Calculated properties

Compound, Method, Remark, Energy change on dissociation at 0 K [eV]
cleavage of free FeF(CO)4⁺ into Fe(CO)4 and F with the charge retained on the F fragment, ωB97M-V//ωB97X-D3(BJ), not checked against measurements; far from the other functionals; a ground state's spin is unsure, 13.96
the gas-phase dissociation SeO2(OH)2⁻ → SeO(OH)2 + O⁻, ωB97M-V//ωB97X-D3(BJ), not checked against measurements, 2.69
the gas-phase dissociation Si(CH2SiMe3)(OMe)3⁺ (in loosely held pieces) → Si(OMe)3 + CH2SiMe3⁺ (rearranged), ωB97M-V//ωB97X-D3(BJ), not checked against measurements, 2.40
the gas-phase dissociation YEtCl2⁺ → YEtCl + Cl⁺, ωB97M-V//ωB97X-D3(BJ), not checked against measurements, 10.50
gas-phase dissociation Hf(OMe)4(NHMe2)⁺ (in loosely held pieces) → Hf(OMe)4⁺ + HNMe2, ωB97M-V//ωB97X-D3(BJ), not checked against measurements; DFT may falsely share the charge between the ion's pieces, 2.06
Mo(OH)⁻ + Cl dissociation channel of isolated MoCl(OH)⁻, ωB97M-V//ωB97X-D3(BJ), not checked against measurements, 4.96
gas-phase dissociation GeEt2⁻ → GeEt + C2H5⁻, ωB97M-V//ωB97X-D3(BJ), not checked against measurements, 3.35
gas-phase dissociation TiCl(OMe)⁻ → Ti(OMe)⁻ + Cl, ωB97M-V//ωB97X-D3(BJ), not checked against measurements, 5.45
fragmentation of gaseous PtBr2(CO)2⁺ to PtBr(CO)2⁺ and a neutral Br atom, ωB97M-V//ωB97X-D3(BJ), not checked against measurements, 1.95
AsH2Br⁻(g) → AsHBr(g) + H⁻(g), ωB97M-V//ωB97X-D3(BJ), not checked against measurements, 3.24
gas-phase dissociation BMe2(NH3)⁻ (in loosely held pieces) → BMe(NH3) + CH3⁻, ωB97M-V//ωB97X-D3(BJ), not checked against measurements; the ion is at best metastable; a dipole-bound anion wouldn't show in this basis, 3.13
gas-phase fragmentation [CHClI2]⁻ (weakly associated fragments) → [CHI2]⁻ + Cl, ωB97M-V//ωB97X-D3(BJ), not checked against measurements, 2.76